Task: estimate the LAK on r2SCAN geometries result for an In atom (bonded to 6 O; to 5 O without the defect; 3.63 Å from the defect) at an O vacancy (charge 0; the missing O was bonded to 1 In, 2 Ga and 1 Zn; nearest metals Ga at 1.7 Å, Zn at 1.8 Å, In at 2.4 Å, Ga at 2.5 Å and Ga at 3.4 Å) in low-density amorphous structure of InGaZnO<sub>4</sub> at 5.53 grams per cubic centimetre (remark: such values missed their lab check, which had only other elements; a learned potential made the glass).
Answer: C_Q(¹¹⁵In) 190 MHz